DFT results

an isolated pair of neutral Co and Kr atoms, lowest electronic state found, spin-unrestricted; scalar-relativistic r2SCAN; spin-squared expectation value ⟨S²⟩ at 0.6 Å: 0.75; spin-squared expectation value ⟨S²⟩ at 0.7 Å: 0.76; spin-squared expectation value ⟨S²⟩ at 0.8 Å: 0.76; spin-squared expectation value ⟨S²⟩ at 0.9 Å: 0.75; spin-squared expectation value ⟨S²⟩ at 1 Å: 0.75; spin-squared expectation value ⟨S²⟩ at 1.1 Å: 0.75
isolated neutral Te–I atom pair, lowest electronic state found, spin-unrestricted; scalar-relativistic r2SCAN; spin-squared expectation value ⟨S²⟩ at 0.35 Å: 3.75; spin-squared expectation value ⟨S²⟩ at 0.4 Å: 3.76; spin-squared expectation value ⟨S²⟩ at 0.45 Å: 0.75; spin-squared expectation value ⟨S²⟩ at 0.5 Å: 0.75; spin-squared expectation value ⟨S²⟩ at 0.6 Å: 3.76; spin-squared expectation value ⟨S²⟩ at 0.7 Å: 3.76
an isolated pair of neutral H and Te atoms, lowest electronic state found, spin-unrestricted; scalar-relativistic r2SCAN; spin-squared expectation value ⟨S²⟩ at 0.6 Å: 0.76; spin-squared expectation value ⟨S²⟩ at 0.7 Å: 0.76; spin-squared expectation value ⟨S²⟩ at 0.8 Å: 0.76; spin-squared expectation value ⟨S²⟩ at 0.9 Å: 0.76; spin-squared expectation value ⟨S²⟩ at 1 Å: 0.76; spin-squared expectation value ⟨S²⟩ at 1.1 Å: 0.76
isolated neutral Ag–Te atom pair, lowest electronic state found, spin-unrestricted; scalar-relativistic r2SCAN; spin-squared expectation value ⟨S²⟩ at 1.4 Å: 0.75; spin-squared expectation value ⟨S²⟩ at 1.5 Å: 0.75; spin-squared expectation value ⟨S²⟩ at 1.6 Å: 0.75; spin-squared expectation value ⟨S²⟩ at 1.8 Å: 0.76; spin-squared expectation value ⟨S²⟩ at 2 Å: 0.76; spin-squared expectation value ⟨S²⟩ at 2.2 Å: 0.76